Computed values

According to r2SCAN+rVV10, the etch reaction GaF3(s) + HI(g) → GaF2I(g) + HF(g) of GaF₃ bulk (space group R-3c) has a ΔE_overall per atom removed of 2.28 eV.

According to ωB97M-V//r2SCAN+rVV10, the reaction Hf* + 4 F* + CH4(g) → Hf vacancy + HfF3(CH3)(g) + HF(g) at a top Hf atom (originally bonded to 6 F) on HfF₄(100) slab (cell area 1.52 nm²) (remark: r2SCAN+rVV10 missed its lab check on which materials etch) has a ΔE_overall per atom removed of 5.89 eV.

At the HSE06-D3(BJ)//r2SCAN+rVV10 level, the etch reaction SnF4(s) + TMEDA(g) → SnF4(TMEDA)(g) (TMEDA = tetramethylethylenediamine) of SnF₄ bulk (space group I4/mmm) (remark: only r2SCAN+rVV10 has a lab check's verdict) shows a ΔE_overall per atom removed of -0.66 eV.

At the r2SCAN+rVV10 level, the etch reaction CoCl2(s) + 2 HBr(g) → CoBr2(g) + 2 HCl(g) of CoCl₂ bulk (space group R-3m) shows a ΔE_overall per atom removed of 2.03 eV.

According to RPBE//r2SCAN+rVV10, the reaction La* + 3 F* + 2 Ga(NMe2)3(g) → La vacancy + LaF(NMe2)2(g) + 2 GaF(NMe2)2(g) at a top La atom (originally bonded to 9 F) on LaF₃(0001) slab (cell area 1.33 nm²) (remark: r2SCAN+rVV10 missed its lab check on which materials etch) has a ΔE_overall per atom removed of 4.35 eV.

According to rev-vdW-DF2//r2SCAN+rVV10, the reaction Mg* + 2 F* + HBr(g) → Mg vacancy + MgFBr(g) + HF(g) at a top Mg atom (originally bonded to 5 F) on MgF₂(110) slab (cell area 1.58 nm²) (remark: r2SCAN+rVV10 missed its lab check on which materials etch) has a ΔE_overall per atom removed of 5.20 eV.

At the ωB97M-V//r2SCAN+rVV10 level, the reaction Ti* + 4 F* + Sn(acac)2(g) → Ti vacancy + TiF3(acac)(g) + SnF(acac)(g) at a top Ti atom (originally bonded to 4 O and 2 F) on fluorinated anatase TiO2(101), with 10.3 F per nm² (1.16 nm² cell) (remark: r2SCAN+rVV10 missed its lab check on which materials etch) shows a ΔE_overall per atom removed of 3.38 eV.

At the ωB97M-V//r2SCAN+rVV10 level, the etch reaction NiCl2(s) + 2 HI(g) → NiI2(g) + 2 HCl(g) of NiCl₂ bulk (space group R-3m) (remark: only r2SCAN+rVV10 has a lab check's verdict) shows a ΔE_overall per atom removed of 2.25 eV.

According to RPBE//r2SCAN+rVV10, the reaction Al* + 3 HCl(g) + 2 NH3(g) → Al vacancy holding 3 H + AlCl3(NH3)2(g) at a top Al atom (originally bonded to 3 O) on clean surface of amorphous Al₂O₃ (cell area 1.11 nm²) (remark: not checked against measurements; one patch of a glass that a learned potential made) has a ΔE_overall per atom removed of -3.74 eV.

At the RPBE//r2SCAN+rVV10 level, the reaction Mg* + 2 Cl* + PMe3(g) → Mg vacancy + MgCl2(PMe3)(g) at a top Mg atom (originally bonded to 5 Cl) on MgCl₂(10-14) slab (cell area 1.56 nm²) (remark: not checked against measurements) shows a ΔE_overall per atom removed of 1.10 eV.

At the HSE06-D3(BJ)//r2SCAN+rVV10 level, the reaction Cu* + Hacac(g) → Cu vacancy holding 1 H + Cu(acac)(g) at a top Cu atom (originally bonded to 1 O) on adsorbate-free Cu₂O(111) (cell area 1.24 nm²) (remark: r2SCAN+rVV10 missed its lab check on which materials etch; its electronic state is in doubt) shows a ΔE_overall per atom removed of 2.60 eV.

At the rev-vdW-DF2//r2SCAN+rVV10 level, the etch reaction InF3(s) + 2 CH3OH(g) → InF(OCH3)2(g) + 2 HF(g) of InF₃ bulk (space group R-3c) (remark: only r2SCAN+rVV10 has a lab check's verdict) shows a ΔE_overall per atom removed of 3.46 eV.